At the MS-B86bl level, the Mn_Fe defect (next to 8 Fe) in cubic Fe5Si3 in No. 229 (20% Mn) shows a near-Fermi-level density of states (DOS, window half-width ≈ 0.4 eV) of 0.339 states/eV per atom, a spin polarization P close to the Fermi level of 94.20 %, a net spin magnetization integrated over the cell of 3.001 Bohr magnetons and a highest spin magnetic moment among all atomic sites of 2.702 Bohr magnetons.

According to HSE06, the (100) tetragonal ZrCu2Si2 surface in No. 139 (11.2 Å film) (remark: doubtful: it includes the strain energy of another functional's geometry) has a γ_surf of 1.9 J/m^2.

According to SCAN+rVV10, Au substituting for Zr in ZrS in P4/nmm (1 in 16) (remark: doubtful: it includes the strain energy of another functional's geometry) has a substitution energy E_sub of 2.4 eV.

According to r2SCAN, V substituting for In in φ-AgIn2 in I4/mcm (1 in 16) has a substitution energy E_sub of 1.1 eV.

According to MS-B86bl, the (110) tetragonal Y3Pd2Al surface in No. 123 (9.8 Å film) (remark: doubtful: it includes the strain energy of another functional's geometry) has a γ_surf of 1.0 J/m^2.

At the PBEsol level, the Ga_V defect in wolframite-type indium vanadate (1 in 4) shows a substitution energy E_sub of 6.0 eV.

According to r2SCAN, the neutral Vac_Nb defect (site 1 of 5) in triclinic Nb8AsP7 in No. 1 (32-atom cell, from the pure elements) has an energy of formation of 4.4 eV.

At the PBEsol level, a (100)-oriented film of Y2IrSi2 (about 13 Å thick (on the ordered crystal's own axes), with La for the outermost Y) shows a workfunction of 2.9 eV.

According to HSE12, trigonal LaCuS2 in No. 156 has a theoretical minimum direct band gap of 3.224 eV.

According to r2SCAN, triclinic Ta2V2C3 in No. 2 has a near-Fermi-level density of states (DOS, window half-width ≈ 0.4 eV) of 0.474 states/eV per atom.

At the r2SCAN level, the Au_Cu defect (4-fold site) in orthorhombic Sr2AgCu3As4 in No. 21 (1 in 9) shows a substitution energy E_sub of -0.1 eV.

According to LDA, the (110) tetragonal MgRuGa surface in No. 107 (13.5 Å film) (remark: doubtful: it includes the strain energy of another functional's geometry) has a γ_surf of 1.7 J/m^2.